- Sn<sub>3</sub>Zn<sub>3</sub>Cu<sub>6</sub>S<sub>8</sub>Se<sub>4</sub> (space group Cm, monoclinic): r²SCAN unit-cell parameter a 7.799 Å, b lattice parameter 7.742 Å, unit-cell edge length c 17.02 Å, lattice angle β of the conventional cell 103.2 deg
- Pt<sub>3</sub>IrSb<sub>8</sub> (space group R-3, rhombohedral): LDA (remark: doubtful: it includes the strain energy of another functional's geometry) formation energy -0.45 eV per atom
- Pt<sub>3</sub>ZnMgSi (space group R3m, rhombohedral): GGA-PBEsol volume per atom 15.5 A^3/atom
- Ga5As4Sb (space group I-4m2), neutral Cu interstitial, 30-atom cell, from the pure elements: SevenNet-l3i5 (machine-learned potential) formation enthalpy 1.31 eV